Relaxed structures from a DFT study of N on S's site next to Ti on Mo's site in MoS2 (P63/mmc); 2H polytype, at the measured lattice

They can include metastable forms, forms that only their symmetry keeps from distorting, and reference structures, such as a clean host or a free molecule. Many lattices were held, and may come from another functional. Learned potentials proposed many of the starting structures, and made any amorphous part.

A supercell with the defect (23 Mo, 1 N, 47 S and 1 Ti atoms, charge -1), relaxed in r2SCAN:
72
Lattice="0 10.9777 0 9.507 -5.4889 0 -3.169 0 -12.324" pbc="T T T"
S 6.295 -1.84 -10.796
S -1.567 0.909 -10.819
S 1.604 0.913 -10.794
S 4.693 0.859 -10.8
S -0.001 3.688 -10.818
S 3.163 3.696 -10.82
S 6.314 3.652 -10.813
S -1.621 6.389 -10.823
S 4.741 6.446 -10.796
S 1.605 6.481 -10.797
S 0.012 9.135 -10.793
N 3.167 -1.832 -10.166
Mo 6.357 -3.672 -9.257
Ti 1.66 -0.959 -9.257
Mo 0.008 1.849 -9.275
Mo 6.303 1.806 -9.271
Mo 3.164 1.864 -9.267
Mo -1.599 4.573 -9.267
Mo 1.584 4.612 -9.267
Mo 4.741 4.586 -9.265
Mo -0.041 7.301 -9.271
Mo -1.595 10.047 -9.274
Mo 4.684 -0.991 -9.219
Mo 3.2 7.406 -9.211
S 6.346 -1.842 -7.705
S -1.554 0.9 -7.719
S 1.59 0.935 -7.735
S 4.724 0.9 -7.719
S 6.323 3.647 -7.731
S 0 3.679 -7.727
S 3.16 3.694 -7.714
S -1.617 6.394 -7.716
S 1.578 6.435 -7.72
S 4.771 6.401 -7.702
S -0.016 9.131 -7.736
S 3.196 -1.848 -7.515
S 6.341 -3.653 -4.629
S 1.586 -0.905 -4.623
S 4.758 -0.903 -4.625
S 7.926 -0.905 -4.629
S 0.005 1.838 -4.627
S 3.172 1.838 -4.625
S 6.34 1.838 -4.627
S 1.586 4.584 -4.625
S 4.756 4.583 -4.626
S 7.926 4.581 -4.628
S 0.002 7.326 -4.626
S 3.171 7.323 -4.621
Mo 7.926 -4.564 -3.073
Mo 3.174 -1.821 -3.072
Mo 6.342 -1.821 -3.076
Mo 1.589 0.924 -3.069
Mo 4.758 0.924 -3.069
Mo 7.924 0.923 -3.071
Mo 0.001 3.668 -3.072
Mo 3.172 3.669 -3.071
Mo 6.341 3.668 -3.071
Mo 1.586 6.413 -3.068
Mo 4.758 6.413 -3.069
Mo 0.003 9.157 -3.071
S 6.342 -3.645 -1.517
S 1.589 -0.908 -1.516
S 4.761 -0.909 -1.516
S 7.921 -0.909 -1.517
S 0.001 1.839 -1.517
S 3.173 1.839 -1.516
S 6.341 1.839 -1.515
S 1.584 4.581 -1.517
S 4.756 4.584 -1.517
S 7.925 4.585 -1.519
S 0 7.328 -1.516
S 3.172 7.329 -1.514

A supercell with the defect (23 Mo, 1 N, 47 S and 1 Ti atoms, charge -1), relaxed in HSE06:
72
Lattice="0 10.9777 0 9.507 -5.4889 0 -3.169 0 -12.324" pbc="T T T"
S 6.298 -1.841 -10.781
S -1.566 0.908 -10.804
S 1.604 0.922 -10.778
S 4.691 0.862 -10.785
S -0.001 3.69 -10.801
S 3.163 3.699 -10.805
S 6.312 3.651 -10.796
S -1.624 6.386 -10.808
S 4.744 6.443 -10.781
S 1.602 6.482 -10.781
S 0.004 9.129 -10.778
N 3.168 -1.832 -10.151
Mo 6.359 -3.673 -9.258
Ti 1.663 -0.96 -9.259
Mo 6.302 1.804 -9.27
Mo 0.006 1.851 -9.274
Mo 3.165 1.87 -9.267
Mo -1.599 4.574 -9.267
Mo 1.586 4.614 -9.267
Mo 4.74 4.586 -9.264
Mo -0.045 7.298 -9.272
Mo -1.597 10.048 -9.274
Mo 4.682 -0.993 -9.221
Mo 3.202 7.409 -9.213
S 1.591 0.94 -7.751
S -0.02 9.126 -7.753
S 6.345 -1.843 -7.723
S -1.553 0.9 -7.735
S 4.721 0.898 -7.737
S 6.322 3.646 -7.748
S 0 3.681 -7.743
S 3.16 3.697 -7.73
S -1.62 6.392 -7.731
S 1.577 6.44 -7.738
S 4.772 6.403 -7.719
S 3.202 -1.851 -7.53
S 6.341 -3.653 -4.612
S 1.587 -0.905 -4.607
S 4.758 -0.903 -4.608
S 7.926 -0.906 -4.611
S 0.005 1.837 -4.61
S 3.172 1.838 -4.608
S 6.34 1.838 -4.61
S 1.587 4.584 -4.609
S 4.756 4.582 -4.609
S 7.926 4.581 -4.611
S 0.002 7.326 -4.609
S 3.171 7.323 -4.605
Mo 7.926 -4.565 -3.073
Mo 3.174 -1.821 -3.071
Mo 6.342 -1.821 -3.075
Mo 1.589 0.924 -3.068
Mo 4.758 0.924 -3.068
Mo 7.925 0.923 -3.07
Mo 0.002 3.668 -3.071
Mo 3.172 3.668 -3.07
Mo 6.342 3.667 -3.071
Mo 1.587 6.412 -3.068
Mo 4.758 6.413 -3.069
Mo 0.003 9.156 -3.071
S 6.343 -3.647 -1.533
S 1.589 -0.909 -1.532
S 4.76 -0.909 -1.532
S 7.922 -0.909 -1.533
S 0.001 1.839 -1.533
S 3.173 1.839 -1.531
S 6.341 1.838 -1.531
S 1.585 4.581 -1.532
S 4.757 4.583 -1.533
S 7.926 4.584 -1.534
S 0 7.327 -1.532
S 3.173 7.328 -1.531

A supercell with the defect (23 Mo, 1 N, 47 S and 1 Ti atoms, charge -1), relaxed in PBEsol:
72
Lattice="0 10.9777 0 9.507 -5.4889 0 -3.169 0 -12.324" pbc="T T T"
S 6.297 -1.843 -10.795
S -1.567 0.906 -10.818
S 1.602 0.914 -10.794
S 4.693 0.859 -10.797
S 6.312 3.65 -10.812
S -0.001 3.686 -10.816
S 3.161 3.694 -10.818
S -1.622 6.387 -10.821
S 4.742 6.44 -10.794
S 1.603 6.475 -10.795
S 0.008 9.134 -10.793
N 3.167 -1.834 -10.159
Mo 6.357 -3.675 -9.26
Ti 1.657 -0.961 -9.258
Mo 0.007 1.847 -9.277
Mo 6.301 1.804 -9.273
Mo 3.161 1.863 -9.268
Mo -1.601 4.57 -9.27
Mo 1.582 4.61 -9.269
Mo 4.741 4.584 -9.266
Mo -0.042 7.301 -9.274
Mo -1.596 10.044 -9.277
Mo 4.685 -0.991 -9.223
Mo 3.197 7.401 -9.215
S 6.344 -1.845 -7.712
S -1.555 0.898 -7.726
S 1.588 0.932 -7.74
S 4.722 0.897 -7.726
S 6.323 3.645 -7.737
S -0.002 3.677 -7.733
S 3.158 3.692 -7.72
S -1.618 6.392 -7.723
S 1.575 6.434 -7.726
S 4.77 6.401 -7.709
S -0.016 9.129 -7.741
S 3.196 -1.851 -7.521
S 6.342 -3.652 -4.624
S 1.587 -0.903 -4.619
S 4.758 -0.901 -4.622
S 7.928 -0.903 -4.624
S 0.007 1.839 -4.621
S 3.172 1.841 -4.619
S 6.341 1.841 -4.621
S 1.588 4.586 -4.619
S 4.757 4.584 -4.619
S 7.927 4.583 -4.621
S 0.003 7.329 -4.619
S 3.171 7.325 -4.618
Mo 7.928 -4.563 -3.071
Mo 3.175 -1.819 -3.071
Mo 6.343 -1.819 -3.076
Mo 1.59 0.926 -3.065
Mo 4.759 0.927 -3.067
Mo 7.925 0.926 -3.068
Mo 0.003 3.67 -3.069
Mo 3.173 3.671 -3.067
Mo 6.343 3.67 -3.067
Mo 1.588 6.415 -3.064
Mo 4.759 6.415 -3.068
Mo 0.004 9.159 -3.068
S 6.343 -3.644 -1.521
S 1.591 -0.907 -1.517
S 4.76 -0.906 -1.52
S 7.922 -0.906 -1.52
S 0.001 1.842 -1.517
S 3.175 1.841 -1.515
S 6.341 1.84 -1.515
S 1.586 4.584 -1.516
S 4.757 4.586 -1.517
S 7.927 4.587 -1.518
S 0.001 7.33 -1.516
S 3.174 7.332 -1.515

A supercell with the defect (23 Mo, 1 N, 47 S and 1 Ti atoms, charge -1), relaxed in RPBE:
72
Lattice="0 10.9777 0 9.507 -5.4889 0 -3.169 0 -12.324" pbc="T T T"
S 6.297 -1.842 -10.811
S -1.567 0.908 -10.833
S 1.602 0.915 -10.81
S 4.695 0.86 -10.814
S -0.001 3.687 -10.831
S 3.162 3.694 -10.833
S 6.313 3.651 -10.826
S -1.621 6.388 -10.836
S 4.743 6.442 -10.811
S 1.604 6.477 -10.811
S 0.008 9.133 -10.809
N 3.168 -1.834 -10.183
Mo 6.357 -3.674 -9.258
Ti 1.655 -0.958 -9.261
Mo 0.007 1.847 -9.276
Mo 6.302 1.805 -9.272
Mo 3.163 1.862 -9.268
Mo -1.599 4.571 -9.268
Mo 1.583 4.61 -9.268
Mo 4.742 4.585 -9.265
Mo -0.041 7.3 -9.273
Mo -1.595 10.046 -9.275
Mo 4.688 -0.989 -9.223
Mo 3.199 7.4 -9.215
S 6.345 -1.844 -7.694
S -1.555 0.899 -7.706
S 1.589 0.933 -7.722
S 4.724 0.899 -7.708
S 6.324 3.646 -7.719
S -0.001 3.677 -7.714
S 3.159 3.692 -7.702
S -1.617 6.393 -7.704
S 1.576 6.433 -7.708
S 4.771 6.4 -7.69
S -0.016 9.13 -7.724
S 3.196 -1.85 -7.512
S 6.341 -3.651 -4.639
S 1.587 -0.904 -4.635
S 4.758 -0.902 -4.636
S 7.926 -0.904 -4.64
S 0.005 1.839 -4.638
S 3.172 1.839 -4.637
S 6.34 1.839 -4.638
S 1.586 4.585 -4.637
S 4.757 4.584 -4.637
S 7.926 4.583 -4.639
S 0.002 7.327 -4.637
S 3.171 7.325 -4.633
Mo 7.926 -4.563 -3.071
Mo 3.175 -1.819 -3.07
Mo 6.342 -1.819 -3.073
Mo 1.589 0.926 -3.067
Mo 4.758 0.926 -3.067
Mo 7.924 0.925 -3.069
Mo 0.001 3.67 -3.07
Mo 3.172 3.67 -3.07
Mo 6.342 3.67 -3.07
Mo 1.587 6.414 -3.066
Mo 4.759 6.415 -3.068
Mo 0.003 9.158 -3.07
S 6.342 -3.644 -1.501
S 1.589 -0.907 -1.502
S 4.761 -0.907 -1.5
S 7.921 -0.908 -1.501
S 0.001 1.841 -1.502
S 3.174 1.841 -1.501
S 6.341 1.84 -1.501
S 1.585 4.583 -1.502
S 4.756 4.585 -1.503
S 7.926 4.586 -1.505
S 0 7.329 -1.501
S 3.173 7.33 -1.5
